Task: estimate the HISS result for O substituting for N in Ga3AlN3P (space group R3m) (1 in 12).
Answer: theoretical gap between filled and empty levels 0.522 eV and largest spin moment on one atom 0.062 μB

Task: estimate the HSE06 result for a B-on-C substitution ($\mathrm{B_{C}}$) in tetragonal Si$_5$C (space group P$\bar{4}$m2, #115) (1/8 substitution) (remark: doubtful).
Answer: substitution energy -0.24 eV

Q: What does LDA give for the (100) facet of tetragonal HfPdCuSi$_2$ (space group I$\bar{4}$m2, #119) (d$_{slab}$ = 3.8 Å)?
A: The density of states within about 0.2 eV of the Fermi level is 0.511 states/eV per atom.

Q: What does r2SCAN give for a neutral Pd vacancy (site 1 of 3) in Sr2Pd4SnSb3 (space group P-4m2) (30-atom cell, from the pure elements)?
A: The defect formation energy is 1.14 eV.

Task: estimate the r2SCAN result for a (11$\bar{2}$0)-cut slab of Rh$_2$CoAl (about 8 Å thick, with gallium in place of the outermost aluminum) (remark: doubtful).
Answer: work function 4.50 eV

Task: estimate the r2SCAN result for a (110) film of HfFeRhAl (about 9 Å thick, with Tl for the outermost Al).
Answer: density of states within about 0.2 eV of the Fermi level 0.404 states/eV per atom, spin polarisation near the Fermi level -17.03 % and largest spin moment on one atom 2.198 μB

Q: What does PBEsol give for a neutral Ca vacancy defect ($\mathrm{Vac_{Ca}}$) in trigonal CaAuAl (space group P31m, #157) (27-atom simulation cell)?
A: The density of states within about 0.4 eV of the Fermi level is 0.521 states/eV per atom.

Task: estimate the r2SCAN result for orthorhombic Ag$_3$AsSe$_4$ (space group Pmn2$_1$, #31).
Answer: lattice constant a 8.082 Å, lattice constant b 7.425 Å and lattice constant c 6.749 Å